{"formula": "rhombohedral Zr2RuZn3", "sg": "R-3m, no. 166", "case": "neutral Zn vacancy, 24-atom supercell", "xc": "DFT-HSE06", "electronic density of states near the Fermi level (within about 0.4 eV) [states/eV per atom]": 0.683}